Crystal, Space group, Case, Functional, Remark, Isotropic HFCC of ²⁹Si [MHz], ²⁹Si dipolar hyperfine coupling T (A∥ = a_iso + 2T) [MHz]
4H-CSi, "P6_3mc, hexagonal", "Mg_Si-Ga_Si, 4H polytype, charge 0, spin 3/2, on the hexagonal site of Si and the quasi-cubic site of Si, about Cs symmetry, nucleus: Si with 4 C at 1.85 to 1.88 Å, 5.02 Å from the atom with the most spin, mean of 2 alike", r²SCAN on HSE06 geometries, the isotropic part lacks core polarization, 8.81, -0.31